Within r2SCAN, SrCu$_{4}$As$_{2}$ (R-3m) is found to have a formation energy of -0.41 eV/atom.

Cs$_{4}$Ba$_{3}$SrAs$_{2}$Sb$_{2}$ (Fmm2) was studied in r2SCAN, where its formation energy equals -0.97 eV/atom.